Computed values

Within DFT (r2SCAN), RbSnH2 (C2) is found to have a calculated bandgap of 2.14 eV. Within DFT-PBEsol, Co4 Cu1 Y5 (P4/mmm, no. 123) is found to have a lowest ω_opt(Γ) (< 0 if imaginary) of 43.86 cm^-1. Within DFT-PBEsol, CdGa2Te2Se2 (C2) is found to have a mass density of 5.562 g/cc, a mean NN distance of 2.521 angstrom, a lattice constant a of 8.261 angstrom, a lattice parameter b of 11.18 angstrom, a c of 5.894 angstrom and a conventional unit cell angle β of 133.2 degrees. Mg3 Se4 Zn1 (P4̄3m, no. 215) was studied in DFT (r2SCAN), where its mass density equals 3.727 g/cc, its mean NN distance equals 2.511 angstrom, its lattice constant a equals 5.871 angstrom, its average distance from Zn to its 4 nearest neighbors equals 2.480 angstrom and its average distance from Mg to its 4 nearest neighbors equals 2.564 angstrom. Ba1 Cd1 O2 (R3̄m, no. 166) was studied in DFT (r2SCAN), where its formation energy equals -1.96 eV atom⁻¹. Within DFT-PBEsol, Ga3 Mg2 Si1 Y6 (I4mm, no. 107) (ε_biax = -1.6% in the (001) plane) is found to have a density of states N(E) averaged over approximately E_F ± 0.4 eV of 0.664 states/eV per atom, an E_strain of 2.144 meV atom⁻¹ and an average of the two in-plane principal stresses (tension taken as positive) of -0.892 GPa. Within MACE-MPA-0 (machine-learned potential), InB3Sb4 (P-4m2) (remark: doubtful: it relaxed to a cell whose proportions differ from the given one's by over 8%) is found to have a mean atomic volume of 21.9 Å³ per atom. Within vdW-DF-C09, Hg1 Mg1 O2 (R3̄m, no. 166) (remark: without LO-TO splitting) is found to have a highest phonon wavenumber at q = 0 (without LO–TO splitting) of 653 cm^-1. Within Stillinger-Weber (force field), Cd2Hg2S3Te (Pm) is found to have a bulk modulus B_0 of 58 GPa. Within DFT (r2SCAN), Co1 Cu1 Ga2 Ni1 (P3m1, no. 156) is found to have a density of states N(E) averaged over approximately E_F ± 0.2 eV of 0.595 states/eV per atom. Within DFT (r2SCAN), Se2 Ti1 (Fd3̄m, no. 227) (remark: without LO-TO splitting) is found to have a highest phonon wavenumber at q = 0 (without LO–TO splitting) of 310 cm^-1. Within r²SCAN+rVV10, Ni2 O4 Sn1 (Fd3̄m, no. 227) (remark: not the ground state) is found to have a hole eff. mass (directional harmonic avg.) of 2.014 m_0 and a maximum local spin moment of 1.671 μ_B.